rhombohedral Ba2PtAl (R3m)
functional: optB86b-vdW
net spin moment: 0.00 μB per atom

TiV (P21/m), (100) surface
functional: the study of adsorption in HSE06 (starting from r2SCAN's structures)
HSE06 ΔE_ads(H): -1.20 eV
OH adsorption energy (HSE06): -2.281 eV
ΔE_ads(H) − ΔE_ads(OH) (HSE06): 1.08 eV

rhombohedral Ca2Pd3Ge (R-3m)
functional: r²SCAN
net spin moment: 0.00 μB per atom

monoclinic CaGa2Ge2O8 (C2/c)
functional: r²SCAN
crystal density: 4.03 g cm⁻³
decomposition energy (negative if stable): 61 meV per atom
cohesive energy (E_coh): 5.10 eV per atom